First-principles data

Calculations on Ca₂WPN₅ [Pmc2₁] with r²SCAN yield a magnetic moment of 0.00 μB/atom.
With r²SCAN, we obtain for uranium trioxide (UO₃) [I4/mcm] a magnetic moment of 0.00 μB/atom.
Calculations on Fe2O3 [C2] with r2SCAN+U yield a magnetic moment of 0.25 μB/atom. In the lab, Fe2O3 (γ (maghemite)) shows a saturation moment per atom of 0.478 μB.
Calculations on Mg(HSO₄)₂·H₂O [P2/c] with r2SCAN+D3 yield a magnetic moment of 0.00 μB/atom.
With r2SCAN+U, we obtain for nickel oxyhydroxide (NiO(OH)) [C2/c] a magnetic moment of 0.00 μB/atom.
Calculations on lead chloride (PbCl₂) [Pca2₁] with r2SCAN+rVV10 yield a magnetic moment of 0.00 μB/atom.
With GGA-PBEsol, we obtain for Na2CdO2 [C2/c] a magnetic moment of 0.00 μB/atom.
Calculations on K₃Cu₃MnF₁₂ [P1̄] with r²SCAN yield a magnetic moment of 0.00 μB/atom.
With r2SCAN+rVV10, we obtain for NaLi₄I₅ [P3m1] a magnetic moment of 0.00 μB/atom.
With GGA-PBE, we obtain for LaIrCuGe₂ [P4/nmm] a magnetic moment of 0.00 μB/atom.
With r2SCAN+D4, we obtain for IrC2O2Cl3 [C2/m] a magnetic moment of 0.00 μB/atom.
Calculations on Ta₂Ir₆B [Fm3̄m] with GGA-PBE yield a magnetic moment of 0.00 μB/atom.
Calculations on Mn2CrI4Br3 [R-3m] with r2SCAN+rVV10 yield a magnetic moment of 1.30 μB/atom.
With HSE, we obtain for Ba₂PdTeO₆ [Fm3̄m] a magnetic moment of 0.00 μB/atom.
With r²SCAN, we obtain for Ca₂Cu₂ZnSi₃ [Amm2] a magnetic moment of 0.00 μB/atom.
With r²SCAN, we obtain for UNiAs [P6₃/mmc] a magnetic moment of 0.86 μB/atom.